| formula | space group | functional | result |
|---|---|---|---|
| ScNiZn4 | Pmma | r²SCAN | quadrupole coupling size (Ni) 14.8 MHz; highest NQR line (Ni) 7.39 MHz |
| SrNiCoF6 | P-31c, No. 163 | r²SCAN+U | quadrupole coupling size (Ni) 0.728 MHz; highest NQR line (Ni) 0.364 MHz; field gradient Vzz (Co) 9.78 ×10²¹ V/m²; field gradient's asymmetry (Co) 0.00; quadrupole coupling size (Co) 99.3 MHz; highest NQR line (Co) 21.3 MHz |
| Sr3Ni6Sb4As2 | Immm, No. 71 | r²SCAN | quadrupole coupling size (As) 95.8 MHz; highest NQR line (As) 49.2 MHz |
| BaTiSe2S | P4/mmm, No. 123 | r²SCAN+rVV10 | quadrupole coupling size (S) 3.47 MHz; highest NQR line (S) 1.73 MHz |